{"formula": "Ca2Mg(CO3)3", "sg": "Cc", "xc": "r2SCAN, from the elastic constants", "polycrystalline longitudinal sound velocity [km s⁻¹]": 6.84, "shear-wave speed in the polycrystal [km s⁻¹]": 3.68, "elastic Debye temperature [K]": 535}
{"formula": "ErTaRu₂(210) slab", "sg": "Fm-3m", "xc": "r2SCAN", "E_vac − EF [eV]": 3.59}
{"formula": "Co4Si3O12", "sg": "I-42d", "case": "(116) surface, no spin", "xc": "r2SCAN", "remark": "may be polar", "E_surf [J m⁻²]": 1.75}
{"formula": "vanadia (V₂O₅)", "sg": "P4/n", "case": "temperature: 900, carriers: electrons, doping: 19", "xc": "r2SCAN", "AMSET n-type PF_best/PF_worst at 900 K and the optimal doping for the best axis": 202.3, "maximum figure of merit zT under electron doping at 900 K using an assumed lattice thermal conductivity": 0.39, "conduction-band deformation potential [eV]": 1.4, "clamped-ion permittivity ε∞ used for AMSET transport calculations": 5.6}
{"formula": "HfNi3", "sg": "Pm-3m", "xc": "r2SCAN", "shear elastic modulus [GPa]": 93, "E [GPa]": 241}
{"formula": "Li12Ca2La2Te3", "sg": "R-3m", "xc": "r2SCAN", "width of the transparency window above the lowest plasmon [eV]": 0.00, "bandwidth of hyperbolic dispersion [eV]": 0.00, "C*ab": 34, "perceptual lightness L*": 87, "CIELAB red–green component": -7, "b*": 33}
{"formula": "Tl₄TiO₃S", "sg": "P2₁/m", "xc": "r2SCAN+rVV10", "ΔEf [eV atom⁻¹]": -1.51}
{"formula": "Ta₂W₂Mo₂C₃N₃", "sg": "Imm2", "xc": "r2SCAN", "magnetic moment per atom [Bohr magnetons per atom]": 0.00}
{"formula": "Zr₆PdAs₂", "sg": "P-62m", "xc": "a learned potential, quasi-harmonic to first order, on a structure that the potential relaxed and DFT didn't", "αc (300 K, MLIP) [10⁻⁶/K]": 13.3}
{"formula": "Ca₂C₁₂As", "sg": "P-3m1", "xc": "r2SCAN", "shear elastic modulus [GPa]": 78, "E [GPa]": 191}
{"formula": "P2Se3", "sg": "P21/c", "xc": "r2SCAN+rVV10", "magnetic moment per atom [Bohr magnetons per atom]": 0.00}
{"formula": "CuHg3GaTe5", "sg": "C2221", "xc": "r2SCAN+rVV10", "mass density [g/cm3]": 7.26, "decomposition energy (negative if stable) [meV atom⁻¹]": 15, "E_coh [eV atom⁻¹]": 2.40}
{"formula": "Ag₃AsSe₄", "sg": "Pmn2₁", "xc": "r2SCAN+rVV10", "magnetic moment per atom [Bohr magnetons per atom]": 0.00}
{"formula": "Cs₄TeI₂", "sg": "I4/mmm", "xc": "r2SCAN+rVV10", "shear elastic modulus [GPa]": 6, "E [GPa]": 16}
{"formula": "lithium titanyl arsenate (LiTiO(AsO₄))", "sg": "C2/c", "xc": "G0W0 from r2SCAN", "calculated minimum direct gap minus fundamental gap from G0W0, excluding exciton binding [eV]": 0.00}
{"formula": "antimony thiophosphate (SbPS₄)", "sg": "C2", "xc": "r2SCAN+rVV10", "magnetic moment per atom [Bohr magnetons per atom]": 0.00}